Simulation summary

compound	symmetry	system	theory	result
Hf<sub>3</sub>S<sub>4</sub>Se<sub>2</sub>	-	two-dimensional (2D) nanosheet, biaxially strained in plane by -0.75%	r²SCAN	hole mass (harmonic mean over directions) 0.234 m_e; energy relative to the unstrained cell 1.580 meV/atom; mean in-plane stress, positive in tension -0.790 N/m
Sn2SSe3	-	sheet	GGA-PBEsol	hole mass (harmonic mean over directions) 0.378 m_e
Cd<sub>6</sub>S<sub>3</sub>Se<sub>2</sub>Te	No. 157	-1.5% [1-100] uniaxial strain	GGA-PBE	volume 28.7 Å³/atom
RhCoCuNi	No. 8	-	SevenNet-0 (machine-learned potential)	bulk modulus 205 GPa